{"compound": "BaSnO2", "space_group": "Cc, no. 9", "method": "HSE06 with spin-orbit coupling where it matters, at 300 K", "HSE06 hole DOS mass [m_0]": 1.07}